Simulation summary

Within r²SCAN+rVV10, Sr$_3$GeO in Pnma, #62 is found to have a net magnetic moment μ of 0.00 μB per atom.

SmNiB$_4$ in Cmmm, #65 was studied in r2SCAN, where its ρ$_{ph}$(300 K) along the best-conducting direction (r2SCAN) equals 21.87 μΩ-cm.

Within HSE06+D3, InAlTe$_2$ in I-42d, #122 is found to have a net magnetic moment μ of 0.00 μB per atom.

Mo$_2$Tc in P4$_2$/mmc, #131 was studied in r²SCAN+rVV10, where its E$_{form}$ equals 0.04 eV atom⁻¹.

Within r²SCAN+rVV10, a (102) slab of TlSn$_2$Br$_5$ in I4/mcm, #140 is found to have a valence band maximum below the vacuum level of 6.41 eV.

BiSnTe in P-3m1 was studied in r²SCAN+rVV10, where its average C$_{abs}$/V of a small sphere in water (λ = 400–700 nm) equals 11.2 μm² per μm³.

NBrO$_3$ in P2$_1$2$_1$2$_1$, #19 (element: N, hole: whole) was studied in r2SCAN, where its ΔE (1st peak − 1st inflection point) equals 0.4 eV.

Within an independent-particle absorption spectrum (r²SCAN, shifted to HSE06's gap), Zn$_2$TaN$_3$ in Imm2, #44 (gap: HSE06, wavelength: 589, thickness: 500) is found to have a calculated energy of the absorption threshold above the fundamental gap of 0.12 eV, a n at 589 nm of 2.58 and a birefringence value (Δn) at λ = 589 nm of 0.141.

Within r2SCAN, MnCo$_3$Al$_2$ in P4/mmm, #123 is found to have a net magnetic moment μ of 0.00 μB per atom.

Ti$_3$GeO$_8$ in P-4m2, #115 was studied in r2SCAN, where its conduction-band effective mass equals 0.80 m_0.

Within r²SCAN+rVV10, cubic perovskite BaNbO$_3$ in Pm-3m, #221 is found to have a modulus of rigidity of 102 GPa and an E of 259 GPa.

Within r2SCAN, a (110) slab of Mo$_2$TcSi in P4$_2$/mmc, #131 is found to have a work function of 4.52 eV.

Within a calculation of effective masses (r²SCAN on HSE06's structure, without spin-orbit coupling), α-magnesium hydride is found to have a splitting between the top two valence bands at the VBM of 1.79 eV.

Within r2SCAN, a (101) slab of Sn$_3$Ge$_5$Si$_2$O$_{20}$ in P2, #3 is found to have a surface energy of 1.34 J/m².

Within r2SCAN, CoSbSe in P213 is found to have an E$_{form}$ of -0.27 eV atom⁻¹.

Li2CaSnS4 in I-42m was studied in r²SCAN+rVV10, where its modulus of rigidity equals 17 GPa and its E equals 45 GPa.

Within HSE06, Li$_2$CuTaSe$_4$ in P-42m, #111 is found to have a net magnetic moment μ of 0.00 μB per atom.

AlGePN$_4$ in I2$_1$2$_1$2$_1$, #24 was studied in r2SCAN, where its Debye sound velocity equals 5.89 km/s, its maximum speed of sound in any direction equals 10.39 km/s, its lowest elastic wave velocity along any direction equals 3.87 km/s, its acoustic impedance Z (polycrystal) equals 41.2 MRayl and its Cahill–Watson–Pohl κ$_L$,min at room temperature equals 1.59 W/mK.

Within linear response in r²SCAN, InSbTe in P-3m1 is found to have an electron-phonon coupling constant λ of 0.90.

Within r2SCAN, PdAgAu$_2$ in P4/mmm, #123 is found to have a mass per unit volume of 15.07 g/cc, an energy above the convex hull of competing phases of -4 meV per atom, an E$_{coh}$ per atom of 3.55 eV atom⁻¹ and a density of states at the Fermi energy of 0.28 per eV per atom.

Within PBEsol, a (102) slab of Zr$_3$NbN$_2$ in Amm2, #38 is found to have a surface energy of 2.28 J/m².

Within r2SCAN, a (110) slab of cubic Laves phase LaMg$_2$ is found to have a surface energy of 0.94 J/m².

HgCdSe2 in P-4m2 was studied in r²SCAN+rVV10, where its net magnetic moment μ equals 0.00 μB per atom.

Within r2SCAN, a (101) slab of Ca$_2$ZnAs$_2$ in Pm, #6 (remark: may be polar) is found to have a surface energy of 0.77 J/m².